According to r2SCAN+rVV10, perovskite SrTiO3 with 2 Na for Sr and 2 Ta for Ti in 8 formula units (one quasi-random cell, stress-free, space group Cm) (remark: not checked against measurements) has a mean distance between tantalum and its coordinating neighbours of 1.974 angstrom, a shortest bond distance involving tantalum of 1.959 angstrom, an ECoN(Ta) of 6, a largest tantalum shift from the ideal position of 0.04 angstrom and a largest oxygen shift from the ideal position of 0.41 angstrom.